Calculated properties

r2SCAN meta-GGA predicts that an O atom (bonded to 1 In, 1 Ga and 1 Zn; 3.79 Å from the defect) at interstitial H (charge -1; as H on metal; nearest metals In at 1.8 Å, In at 2.9 Å, Zn at 3.3 Å, In at 3.4 Å and Zn at 3.5 Å) in amorphous InGaZnO4 with a low mass density of 5.24 g cm⁻³ (remark: not checked against measurements; a learned potential made the glass; usually not the lowest form at this charge; without the cell's charged background, about 0.2 eV higher per unit of positive charge; with the core hole its sign may differ) has an initial-state O 1s binding-energy shift (relative to its element's mean in the defect-free film) of 0.10 eV and an initial-state O 1s binding-energy shift (relative to the same atom without the defect) of 0.01 eV.
r2SCAN meta-GGA predicts that an O atom (bonded to 2 In and 1 Ga; 3.16 Å from the defect) at interstitial H (charge +1; as a hydroxyl; nearest metals Ga at 2.4 Å, Zn at 2.7 Å, In at 2.7 Å, Ga at 2.8 Å and In at 3.0 Å) in amorphous mixed oxide of indium, gallium and zinc in the atomic proportions 1:2:1 (remark: not checked against measurements; a learned potential made the glass; without the cell's charged background, about 0.2 eV higher per unit of positive charge; with the core hole its sign may differ) has an initial-state O 1s binding-energy shift (relative to its element's mean in the defect-free film) of -0.25 eV and an initial-state O 1s binding-energy shift (relative to the same atom without the defect) of 0.05 eV.